{"compound": "the reaction Al(C2H5)2(EtCp)* → Al(C2H5)2* + (EtCp)* on Al-terminated RuAl(100)", "method": "RPBE//rev-vdW-DF2", "remark": "an adsorbate's ring lies on the surface, and has nearly left its metal; no saddle, and the path may rise further", "activation energy along the proposed path, from the adsorbed reactant [eV]": 0.00}
{"compound": "free-standing ZrO2 slab (parent phase: polar orthorhombic Pca21, orientation: (001), cation layers: 2)", "system": "c-axis polarization, 2 H2O added to each side of the slab, in-plane cell area 27 Å²", "method": "r2SCAN on r2SCAN+rVV10 geometries", "remark": "not checked against measurements", "total energy of the corresponding bulk phase relative to the bulk m-phase (P21/c) [meV per cation]": 50.0}